Computed values

tetragonal Mg2PtSn(110) (No. 123), thickness t = 8.9 Å by LDA (remark: doubtful) => average DOS within approximately ±0.2 eV of the Fermi level 0.411 states/eV per atom
cubic Ag7In (No. 225), lead dopant on an indium site (PbIn), sublattice concentration 1/4 by BEEF-vdW => average DOS within approximately ±0.4 eV of the Fermi level 0.247 states/eV per atom